Simulation summary

At the r²SCAN level, hexagonal ordered Zr0.5Ti0.5B2 (space group P6/mmm) shows an imaginary part of the dielectric constant due to interband transitions at 0.5 eV of 36, an imaginary part of the dielectric constant due to interband transitions at 0.75 eV of 36, an imaginary part of the dielectric constant due to interband transitions at 1 eV of 35, an imaginary part of the dielectric constant due to interband transitions at 1.25 eV of 34, an imaginary part of the dielectric constant due to interband transitions at 1.5 eV of 29 and an imaginary part of the dielectric constant due to interband transitions at 2 eV of 23.
At the r²SCAN level, Mg4GaSn5 (space group P4/mmm) shows a formation energy from the elements of 0.0 eV/atom.
At the r²SCAN+U shifted to the HSE06 gap level, Sr3MnSi2O8 (space group P-3m1) shows an E_onset (direct absorption, α = 1/μm) of 5.91 eV, a calculated onset energy in excess of the band gap E_g of 0.94 eV, an E_onset (direct absorption, α = 10/μm) of 6.95 eV, a coefficient of direct absorption for 589 nm light of 0.00 per μm and an ideal solar cell efficiency for a 0.5 μm thick absorber with direct absorption only of 0.0 %.
At the HSE level, monoclinic AgSiTeO6 (space group C2/c) shows a maximum magnitude of the atomic-sphere moment μ(Ag) of 0.57 μ_B.
According to r²SCAN+rVV10, triclinic C18H10Cl2O2S2 (space group P-1) has an average net Bader charge per C atom of 0.08 e, an average net Bader charge per H atom of 0.07 e, an average net Bader charge per O atom of -1.16 e, an average net Bader charge per S atom of 0.32 e and an average net Bader charge per Cl atom of -0.25 e.
At the r²SCAN level, hexagonal LaPt2Ga (space group P63/mmc) shows a C_abs/V of a small sphere in water (400–700 nm) of 19 μm²/μm³ and a C_abs/V of a small sphere in water (700–1350 nm) of 6.7 μm²/μm³.
According to r²SCAN, monoclinic TaNi4Ga (space group C2/m) has a Ta 5d projected DOS at the Fermi level (states/eV per Ta atom) of 0.58, a Ni 3d projected DOS at the Fermi level (states/eV per Ni atom) of 0.37, a Ga 4s projected DOS at the Fermi level (states/eV per Ga atom) of 0.024 and a Ga 4p projected DOS at the Fermi level (states/eV per Ga atom) of 0.17.
According to r²SCAN, rhombohedral Y9InSi3S21 (space group R3) has a hull distance of 1 meV atom⁻¹, an atomization energy per atom of 5.25 eV/atom and a ρ of 3.84 g cm⁻³.